Computed values

## non-crystalline InGaZnO4, O atom (neighbours Ga at 1.84 Å (which has 4 O), Zn at 1.93 Å (4 O), Zn at 2.05 Å (4 O); 2.95 Å from the defect) at an O vacancy (charge 0; the missing O was bonded to 1 Ga and 3 Zn; nearest metals Zn at 1.7 Å, Zn at 1.8 Å, Ga at 1.8 Å, Zn at 2.6 Å and In at 3.4 Å), 1 eV broadening, energy scale calibrated to ZnO's measured peak
r²SCAN with half a core hole results
remark: such values missed their lab check; a learned potential made the glass
leading-edge position of the O K-edge XAS at σ_abs = 0.25 Mb: 532.25 eV
center of gravity of the O K-edge absorption from 528 to 548 eV: 538.60 eV
energy of the 1st of 3 peaks in the oxygen K-edge X-ray absorption spectrum: 534.6 eV
photon energy of O K-edge absorption peak 2 of 3: 536.3 eV
position of the 3rd of 3 oxygen K-edge X-ray absorption peaks: 543.7 eV